Calculated properties

When Y6TaO12 [R-3, #148] is calculated with HSE06, the maximum absolute local magnetic moment on O (atomic-sphere integration) is 0.45 μ_B. We ran HSE06 on GdNiO2 [C2/m, #12] and found that its maximum absolute local magnetic moment on Gd (atomic-sphere integration) is 6.87 μ_B and its maximum absolute local magnetic moment on Ni (atomic-sphere integration) is 0.96 μ_B. When Ba3Zr2MoO9 [C2/m] is calculated with HSE06, the maximum absolute local magnetic moment on Mo (atomic-sphere integration) is 1.05 μ_B. When K6Na2MnW6O24·12H2O [R-3m, #166] is calculated with HSE06, the maximum absolute local magnetic moment on Mn (atomic-sphere integration) is 2.75 μ_B. When Pa2PBr2 [C2/m, #12] is calculated with HSE06, the maximum absolute local magnetic moment on Pa (atomic-sphere integration) is 0.86 μ_B. When Rb2Rh(IO3)6 [R-3] is calculated with HSE06, the maximum absolute local magnetic moment on Rh (atomic-sphere integration) is 0.59 μ_B. We ran HSE06 on Sr4N2Cl5 [Immm] and found that its maximum absolute local magnetic moment on N (atomic-sphere integration) is 0.18 μ_B. When NaMnSn2Cl8 [P2/m, #10] is calculated with HSE06, the maximum absolute local magnetic moment on Mn (atomic-sphere integration) is 4.42 μ_B and the maximum absolute local magnetic moment on Sn (atomic-sphere integration) is 0.10 μ_B.